Computed values

Ge3 O8 V1 (#47) by r2SCAN -> calculated smallest direct gap 0.73 eV
Cl8 Mg3 Na2 (#166) by HSE06 -> calculated smallest direct gap 6.73 eV
ScRhS3 (P-1) by r2SCAN -> calculated smallest direct gap 1.00 eV
Ba1 Cu1 F1 S1 (#63) by HSE06 -> calculated smallest direct gap 2.33 eV; vs expt.: Ba1 Cu1 F1 S1 (P4/nmm): band gap = 3.2 eV (298 K, bulk sample, undoped)
Bi1 F6 Ir1 (#148) by HSE06 -> calculated smallest direct gap 3.33 eV
Br5 Hg3 I1 (#9) by HSE06 -> calculated smallest direct gap 2.91 eV
Ba2 F7 Y1 (#2) by r2SCAN -> calculated smallest direct gap 7.67 eV
O2 Se1 Tb2 (#164) by PBE (remark: 4f levels left out) -> calculated smallest direct gap 2.44 eV
As2 O8 Pb3 (#5) by HSE06 -> calculated smallest direct gap 4.78 eV
Bi1 F6 Lu1 (#187) by HSE06 -> calculated smallest direct gap 7.19 eV
ilmenite-type MnGeO3 (R-3) by r2SCAN+U+rVV10 -> calculated smallest direct gap 2.65 eV
Br1 Lu2 O4 Sc1 (#63) by PBE -> calculated smallest direct gap 4.55 eV
F6 Si1 Tl2 (#225) by r2SCAN0 -> calculated smallest direct gap 7.17 eV, mass density 6.04 g/cm^3, energy relative to the most stable decomposition products -60 meV atom⁻¹; vs expt.: density = 5.72 g/cm³
C2 Mg1 O6 Pb1 (#148) by HSE06 -> calculated smallest direct gap 5.95 eV
B2 Ba1 F2 O3 (#185) by HSE06 -> calculated smallest direct gap 8.79 eV
Cl4 Li2 V1 (#65) by HSE06 -> calculated smallest direct gap 4.47 eV
LiTeOF5 (C2/m) by r2SCAN+D4 -> calculated smallest direct gap 3.92 eV
H1 Lu1 O1 (#129) by HSE06 -> calculated smallest direct gap 3.22 eV
As1 Mg1 P1 Zn2 (#156) by r2SCANh -> calculated smallest direct gap 1.86 eV, mass density 4.78 g/cm^3, energy relative to the most stable decomposition products 6 meV atom⁻¹
Ni7 O11 Ti2 (#12) by r2SCAN+U -> calculated smallest direct gap 2.93 eV
H3 Rb1 S2 (#36) by HSE06 -> calculated smallest direct gap 4.84 eV
Br3 F10 K3 (#65) by PBE -> calculated smallest direct gap 2.54 eV
Be1 H7 Li2 N3 (#1) by HSE06 -> calculated smallest direct gap 5.63 eV, mass density 1.06 g/cm^3
KBaCeBiO6 (F-43m) by HSE06 -> calculated smallest direct gap 3.50 eV